We ran PET-OMat-S (machine-learned potential) on bcc Fe in Im-3m (+2.4% uniaxial strain along [001], other dimensions held) and found that its energy difference ΔE with respect to the unstrained lattice is 3.894 meV per atom and its uniaxial tensile stress (negative in compression) is 4.484 GPa.

When HfSi4C3Ge2 in I-4m2 (-3% uniaxial strain along [001]) is calculated with PET-OMat-S (machine-learned potential), the atomic volume is 15.3 Å3/atom.

We ran DFT-PBE on GeSi5N8 in Pm (+2% uniaxial strain along [010], other dimensions held) (remark: doubtful) and found that its energy difference ΔE with respect to the unstrained lattice is 6.520 meV per atom.

When InN (wurtzite, P63mc) is measured, the density is 6.88 g/cm³ (300 K). When B1 InN is calculated with DFT (r2SCAN), the a is 4.662 Å, the density ρ is 8.443 g/cc, the average nearest-neighbor distance is 2.331 Å, the minimum distance from N to its nearest neighbors is 2.331 Å and the maximum distance from N to its first-shell neighbors is 2.331 Å.